bare Ru(0001), band of the bend of CH bonded to two C and two Ru (mixed with the bend of CH bonded to two C and Ru; C-C stretch of CH bonded to two C and Ru; the 2nd highest in wavenumber of 3 such; one mode per cell) at the reacting site after the step RuCp2 → C10H9Ru* + H* (RuCp2 dissociates at a C-H bond of a ring), 1.0 nm² cell / DFT-PBEsol (remark: not checked against measurements; the product may have lower forms) / infrared intensity I_⊥ (per cell, field perpendicular to the surface plane): 0.0 km/mol
rhombohedral Pb2ZrTiO6 (space group R3m, #160), Rh replacing Ti / DD-RSH-CAM / distance between Rh and its nearest neighbor O in the -3 charge state: 2.02 Å / off-center displacement of Rh (charge state -3): 0.76 Å
chromium at the Σ5 (001) twist grain boundary in face-centered cubic rhodium, one segregated atom for every 0.72 nm² of boundary / RPBE (remark: the same calculation in r2SCAN missed its lab check) / segregation energy at the most stable site, relative to a substitutional site in bulk Rh (negative = favorable segregation): -0.09 eV
NbF5 adsorbed on Si-terminated NbSi2(10-12) precovered with 5.2 I per nm², 1.53 nm² cell / rev-vdW-DF2 (remark: this method missed its lab check on clean surfaces) / E_ad (negative = bound): -0.58 eV
the aqueous cleavage of the Ge-Ge bond of Ge(OH)2-Ge on an edge of a ten-atom cage cut from germanium and capped with H, as on a (100) face (a cluster model of germanium) by OH⁻, 3 further explicit waters, etchant at 1 mol/L, associative path / r²SCAN-D4/SMD//B3LYP-D4 (remark: this method missed its lab check) / ΔG of the product complex vs. separated reactants (25 °C): 9.4 kJ/mol
gaseous Mg(iPr)2, name: diisopropylmagnesium / ωB97M-V//ωB97X-D3(BJ) / carbon 2p content of the orbital vacated by vertical electron removal: 75 % / hydrogen 1s content of the orbital vacated by vertical electron removal: 15 % / carbon 2s content of the orbital vacated by vertical electron removal: 6 % / fraction of the vertically ionized orbital outside the occupied free-atom shells: 4 % / r.m.s. radius of the orbital that loses an electron on vertical ionisation: 2.5 Å
amorphous Si36F8O68 representing fluorosilicate glass (SiOF) with 7 at.% F, reaction Si-O + H2S → Si-SH + H-O of one molecule with one Si-O bond, for the bond with the lowest-energy transition state found / r²SCAN+rVV10 (remark: barely checked against measurements; the glass is a bond-switching model; probably about 0.2 eV too low, to judge by coupled cluster on molecules) / barrier height from the molecule's lowest-energy configuration adjacent to the bond: 1.74 eV
amorphous In-Ga-Zn-O (In:Ga:Zn = 10:1:1), O atom (bonded to 3 In and 1 Ga at 1.95 to 2.20 Å), pristine, quenched model 6 / DFT (r2SCAN) (remark: such values missed their lab check; a learned potential made the glass) / ¹⁷O quadrupolar coupling constant C_Q: 3.47 MHz / electric-field-gradient (EFG) asymmetry η: 0.53
amorphous indium-zinc oxide (1:3 In:Zn), O atom (bonded to 2 In and 2 Zn; 2.62 Å from the defect) at an O vacancy with one H 3.0 Å away (charge -1; as H on metal; the missing O was bonded to 1 In and 3 Zn; the metals nearest to the vacant site are Zn at 1.4 Å, Zn at 1.5 Å, In at 2.1 Å, Zn at 2.5 Å and Zn at 3.2 Å) / HSE06 on r²SCAN geometries (remark: such values missed their lab check; a learned potential made the glass; it may ionize in a larger cell; metals trap two of the electrons, and in HSE06 such forms are almost never as stable as charge +1) / ¹⁷O quadrupolar coupling constant C_Q: 3.94 MHz
amorphous In-Zn oxide (In:Zn = 5:1), O atom (bonded to 4 In at 2.09 to 2.49 Å) (the lower in coupling of 2 such), defect-free, quenched sample 3 / HSE06 on r²SCAN geometries (remark: such values missed their lab check; a learned potential made the glass; the sign means little, as η is near 1) / ¹⁷O quadrupolar coupling constant C_Q: -1.65 MHz
subsurface interstitial N under the Mo(100) surface, the most weakly bound atom of an adsorbed layer of 5.0 N atoms/nm² (4 per cell), with the others left on the surface, most stable site 2.15 to 4.3 Å deep / BEEF-vdW on rescaled rev-vdW-DF2 geometries (remark: the same calculation in rev-vdW-DF2 missed its lab check on pure metals) / energy relative to the adsorbed state N*: 2.10 eV
near-interface C dangling bond backed by three Si, SiO2 on 4H-SiC(1-100), 1.2 Å into the 4H-SiC from interface 2, total charge 0, reaction: C• + H2 → C-H + H / hybrid DFT (HSE06) (remark: one path at one site in one model; this method missed its lab check) / forward activation energy: 0.77 eV / reverse barrier: 0.65 eV / ΔE = E_final − E_initial: 0.12 eV
MgF2 (110), ligand transfer F* + Al(CH3)3 → CH3* + AlF(CH3)2, which hands CH3 to a top Mg atom (originally bonded to 5 F; already with 1 CH3 in place of as many F), 1.58 nm² slab cell / r²SCAN+rVV10 (remark: not checked against measurements; a state may be metastable) / reaction energy with the surface in its lowest-energy configuration found, separated reactants to separated products: 1.47 eV
rutile SnO2, Zn replacing Sn, charge +1, spin 3/2, about Cs symmetry, nucleus: Sn with 6 O at 2.06 to 2.09 Å, 4.24 Å from the atom with the most spin, mean of 2 alike / DD-PBE0 on HSE06 geometries (remark: a lower, rearranged state exists) / net unpaired spin inside the atomic Voronoi polyhedron: 0.000 electrons
alpha-Al2O3 (space group R-3c, #167), H at an interstitial site paired with Mg replacing Al, net spin moment: 2 μB for charge +2, 1 μB for charge +1 / hybrid DFT (HSE06) (remark: it has rearranged away from the named sites; one charge is never the lowest (negative U)) / total mass-weighted distortion ΔQ (+2/+1): 1.59 amu^½ Å / largest atomic displacement between the +2 and +1 charge states: 0.16 Å
cubic BAs (space group F-43m, #216), strained along the (111) plane normal, no lateral cell relaxation / HSE06 on r²SCAN geometries (remark: on a coarse k-mesh that may miss the band edges) / E_g at the highest stress reached with r2SCAN: 1.12 eV
one Ne atom on free-standing monolayer h-BN with a 13-atom hole (the three rings about one B) whose 9 rim atoms each carry one H / HSE06-D3(BJ) on r²SCAN+rVV10 geometries (remark: r2SCAN+rVV10 missed its lab check on the few such cases measured) / energy of physisorption (negative if energetically favourable): -0.051 eV
D1a WNi4 / r²SCAN + Boltzmann transport (remark: this method missed its lab check) / electrical resistivity due to phonon scattering at 295 K, current along a: 32.5 uOhm cm / phonon-limited electrical resistivity along c at 295 K: 18.4 uOhm cm / phonon-limited electrical resistivity at 295 K, averaged over directions: 25.9 uOhm cm
thermal atomic layer deposition of Ni2Si on the Ni-terminated (100) surface of δ-Ni2Si (lattice parameters b < a < c) by sequential exposure to Ni(PF3)4 and SiH3CH3, doses: 10 Pa for 2 s then 100 Pa for 10 s, with 5 s purges / a mean-field microkinetic model on rev-vdW-DF2 (worse than guessing on published processes) (remark: this model missed its lab check; growth from the precursor alone may be false; saturation is unsure, as dense layers rebuild the surface; unlimited, CVD-like growth from an endless supply of gas, off the film's composition; not yet steady) / net Ni growth per cycle at 100 °C: 0.71 atoms/nm² / net Si growth per cycle at 100 °C: 1.4 atoms/nm² / net Ni growth per cycle at 200 °C: 0.48 atoms/nm² / net Si growth per cycle at 200 °C: 0.96 atoms/nm²
amorphous Ga-Zn oxide (Ga:Zn = 1:2), O atom (bonded to 1 Ga and 3 Zn; 2.85 Å from the defect) at interstitial H (charge +1; as a hydroxyl; nearest metals Ga at 2.2 Å, Ga at 2.4 Å, Zn at 2.5 Å, Zn at 2.7 Å and Zn at 2.9 Å) / DFT (r2SCAN) (remark: such values missed their lab check; a learned potential made the glass; the sign means little, as η is near 1) / ¹⁷O quadrupolar coupling constant C_Q: 1.80 MHz / electric-field-gradient (EFG) asymmetry η: 0.99
6-atom Co cluster on bare CoSi2(111), ending in a Si-Co-Si trilayer, without surface reaction / r²SCAN+rVV10 (remark: this method missed its lab check; a larger cell may hold a lower, longer shape; the flat form isn't level) / total energy difference, heaped or upright configuration minus flat-lying configuration: 1.88 eV
bilayer of H-MoSeTe (Se-Mo-Te from the bottom) on H-MoSeTe (Te-Mo-Se from the bottom) sliding from AbA BcB to AbA CaC stacking, stacking written from the bottom layer up, anion sites capitalized / DFT (LDA) (remark: not checked against measurements) / cell parameter a (kept at the isolated-layer value): 3.355 Å / change in electrostatic potential difference across the slab (vacuum above minus vacuum below): 192.9 mV / half the magnitude of the change in 2D out-of-plane polarization on switching: 0.854 pC/m / interlayer sliding barrier: 24.76 meV per unit cell / energy barrier per unit area for interlayer sliding: 2.540 meV/Å^2 / ideal interlayer shear strength: 672 MPa
silicon-rich amorphous SiN:H containing 13 at.% hydrogen (modeled as Si52N56H16), reaction Si-H + HBr → Si-Br + H2 of one molecule with one Si-H bond, a single 1.49 Å bond taken as typical, Si under attack has 2 Si–H and 2 Si–N bonds, leaving H is bonded to 1 Si / rev-vdW-DF2 on r²SCAN+rVV10 geometries (remark: barely checked against measurements; the glass is a bond-switching model; probably about 0.2 eV too low, to judge by coupled cluster on molecules) / ΔE‡ (relative to the separated gas molecule and glass): 1.30 eV / barrier height from the molecule's lowest-energy configuration adjacent to the bond: 0.26 eV
diamond (C), substitutional Sn dopant paired with a substitutional O dopant, net charge +1, electron spin 1/2, roughly Cs local symmetry / r²SCAN on HSE06 geometries / net spin magnetization summed over all C sites: 0.90 electrons / net spin magnetization summed over all O sites: 0.08 electrons / net spin magnetization summed over all Sn sites: 0.01 electrons